Computed values

crystal & space group & functional & linear coefficient of the valence edge's spin splitting in r2SCAN [eV Å] & valley splitting of the valence edge in r2SCAN [meV] \\
\hline
trigonal CuZnTeI & P3m1 & r2SCAN with spin-orbit coupling & 0.00 & 0.000 \\